Calculations on the (100) face of marcasite-type iron diselenide in Pnnm, orthorhombic (16.5 Å film) with PBEsol yield a work function of 5.04 eV.